First-principles data

Lu2TaNbO8 [P2] by DFT (r2SCAN) -> ΔH<sub>f</sub> -3.51 eV per atom
RbAgPtF<sub>6</sub> [P312, No. 149], neutral interstitial O, pure-element reservoirs, 27-atom supercell by mBEEF (remark: doubtful: it includes the strain energy of another functional's geometry) -> defect formation energy 1.50 eV
Hf<sub>3</sub>Fe<sub>2</sub>Cu [P4/mmm, No. 123] by DFT (PBEsol) -> calculated band gap 0.00 eV
WMo<sub>2</sub>Ru<sub>5</sub> [Fmm2, No. 42], neutral interstitial B, pure-element reservoirs, 32-atom supercell by SevenNet-0 (machine-learned potential) -> defect formation energy -0.31 eV
MgHg<sub>2</sub>Te<sub>3</sub>(010) slab [Cc, No. 9], d<sub>slab</sub> = 6.9 Å by DFT (r2SCAN) -> ionization energy 5.25 eV
Nb<sub>6</sub>Mo<sub>5</sub>Ge [C2/m, No. 12], neutral antisite Ge on the Mo sublattice (site 2 of 3), simulation box of 24 atoms by AM05 -> density of states N(E) averaged over approximately E<sub>F</sub> ± 0.4 eV 0.616 states/eV per atom
SrSnS<sub>2</sub>(110) slab [P2<sub>1</sub>/m, No. 11], d<sub>slab</sub> = 8.8 Å by PET-OMat-S (machine-learned potential) -> specific surface energy 0.27 J m-2
Nb2Al3 [Fdd2], Zn substituting for Al (10-fold site), 1 in 18 by DFT-LDA -> density of states N(E) averaged over approximately E<sub>F</sub> ± 0.4 eV 0.524 states/eV per atom
CaCu<sub>6</sub>Sb<sub>4</sub> [P3, No. 143], neutral Cu vacancy (7-fold site), simulation box of 33 atoms by DFT-LDA -> density of states N(E) averaged over approximately E<sub>F</sub> ± 0.4 eV 0.372 states/eV per atom
VRuFePt [Pmmm, No. 47], neutral antisite Fe on the Ru sublattice, simulation box of 32 atoms by r²SCAN+rVV10 (remark: doubtful) -> density of states N(E) averaged over approximately E<sub>F</sub> ± 0.4 eV 0.705 states/eV per atom, near-E<sub>F</sub> spin polarization -51.32 %, total magnetization of the cell 20.63 μB, largest local magnetic moment (spin contribution) 3.113 μB
La<sub>2</sub>Ir<sub>4</sub>AlSn<sub>3</sub> [P-4m2, No. 115], neutral interstitial H, simulation box of 30 atoms by BEEF-vdW -> density of states N(E) averaged over approximately E<sub>F</sub> ± 0.4 eV 0.585 states/eV per atom
Al6P4AsSb [Pm], neutral As interstitial, 48-atom cell by r²SCAN+rVV10 -> total magnetization of the cell 0.965 μB, largest local magnetic moment (spin contribution) 0.189 μB
Sc<sub>3</sub>Cu [Immm, No. 71] by r²SCAN+D3(BJ) -> ΔH<sub>f</sub> -0.11 eV per atom
YCuF<sub>6</sub> [R-3, No. 148], Ag dopant on a Cu site, substitution level 1/4 by DFT (PBEsol) -> total magnetization of the cell 4 μB, largest local magnetic moment (spin contribution) 1.159 μB
Ag<sub>2</sub>Cr<sub>2</sub>SnS<sub>6</sub> [C2/m, No. 12] by MACE-MPA-0 (machine-learned potential) -> V/N 22.7 Å^3/atom
Nb<sub>4</sub>AuAlC<sub>2</sub> [P-6m2, No. 187] by PET-OMat-S (machine-learned potential) -> elastic constant C<sub>44</sub> 83.22 GPa, Poisson's ratio from the Hill-averaged bulk and shear moduli 0.293, longitudinal sound speed in the polycrystalline material 5.718 km s⁻¹, polycrystalline shear wave velocity 3.092 km s⁻¹, elastic Debye temperature θ<sub>D</sub> 415.9 K
Ba<sub>2</sub>NiPtGe<sub>6</sub> [Amm2, No. 38] by OFR2 -> density of states N(E) averaged over approximately E<sub>F</sub> ± 0.4 eV 0.364 states/eV per atom
SbSeCl, I substituting for Cl in a sheet, 1 in 12 by HISS+SOC (remark: doubtful) -> electron affinity 4.46 eV
RbNiBr3 [P63/mmc] by SevenNet-l3i5 (machine-learned potential) (remark: not the ground state) -> ΔH<sub>f</sub> -1.01 eV per atom
IST (In<sub>3</sub>SbTe<sub>2</sub>) [P-3m1, No. 164], P dopant on a Te site, substitution level 1/8 by DFT (r2SCAN) -> lattice parameter a 4.331 Å, length of lattice vector c 10.55 Å, ⟨d⟩ from the doped site to its 6 NNs 2.866 Å, relative change in mean atomic volume -2.825 %
InGa2N2As [P3m1], neutral Ga vacancy (next to 1 N), 24-atom cell, from the pure elements by DFT (PBEsol) -> defect formation energy 1.33 eV
ordered W<sub>0.25</sub>Mo<sub>0.75</sub>P<sub>1.5</sub>Sb<sub>0.25</sub>As<sub>0.25</sub> [Cm, No. 8] by r²SCAN+rVV10 (remark: doubtful: it includes the strain energy of another functional's geometry) -> formation energy referenced to the Cm phases of WMo<sub>3</sub>P<sub>6</sub>As<sub>2</sub> and WMo<sub>3</sub>P<sub>6</sub>Sb<sub>2</sub> 2.648 meV per atom
Fe2PtAl3 [P4/mmm], neutral Al vacancy (14-fold site), 24-atom cell by DFT-LDA -> density of states N(E) averaged over approximately E<sub>F</sub> ± 0.4 eV 0.752 states/eV per atom, near-E<sub>F</sub> spin polarization -24.83 %, largest local magnetic moment (spin contribution) 1.376 μB
Sr<sub>2</sub>Ag<sub>4</sub>ZnAl<sub>3</sub> [P-4m2, No. 115], neutral Sr vacancy, simulation box of 40 atoms by DFT-LDA -> density of states N(E) averaged over approximately E<sub>F</sub> ± 0.4 eV 0.541 states/eV per atom
Hf3Cr2N5 [I4/mmm] by DFT (PBEsol) (remark: without LO-TO splitting) -> top zone-centre optical mode 712 cm⁻¹
GaAl<sub>2</sub>N<sub>2</sub>P(11-20) slab [P3m1, No. 156], d<sub>slab</sub> = 8.3 Å by hybrid DFT (HSE06) -> ionization energy 5.12 eV
CoGa<sub>4</sub>Al [I4/mcm, No. 140], Pb dopant on an Al site, substitution level 1/4 by PET-OMat-S (machine-learned potential) -> substitutional energy 1.73 eV
TiRu<sub>3</sub>RhAl<sub>3</sub> [P4mm, No. 99] by hybrid DFT (HSE06) (remark: doubtful) -> density of states N(E) averaged over approximately E<sub>F</sub> ± 0.2 eV 0.305 states/eV per atom
CaPtAuAl<sub>2</sub> [P4/nmm, No. 129] by DFT (PBEsol) -> bulk elastic modulus 101 GPa
Cs<sub>2</sub>SrSn<sub>2</sub>S<sub>4</sub> [C2/m, No. 12] by r²SCANh -> calculated band gap 1.54 eV
MgHgZn2Se4 [Cm] by hybrid DFT (HSE06) -> Hill-averaged shear modulus G<sub>H</sub> 20.98 GPa, VRH-averaged elastic modulus E 55.76 GPa, Poisson's ratio from the Hill-averaged bulk and shear moduli 0.329, longitudinal sound speed in the polycrystalline material 3.878 km s⁻¹, polycrystalline shear wave velocity 1.958 km s⁻¹, elastic Debye temperature θ<sub>D</sub> 222.1 K
ordered Ba<sub>0.25</sub>Sr<sub>0.75</sub>O<sub>2</sub> [Pmm2, No. 25] by DFT (PBEsol) -> ΔH<sub>f</sub> -1.96 eV per atom